First-principles data

PBEsol gives MnIr2Zn in No. 123 (remark: not the ground state) an incompressibility of 264 GPa.
PBEsol gives RaP2O6 in P-31m an incompressibility of 143 GPa.